Ni$_{26}$Rh$_{2}$Pt$_{49}$Cd (P3) by r2SCAN => calculated VBM–CBM gap 0.00 eV